WC predicts that AuAg3 (space group R-3m) has a density of states N(E) averaged over approximately EF ± 0.2 eV of 0.267 states/eV per atom and an average band velocity magnitude at EF of 13.33 10⁵ m/s.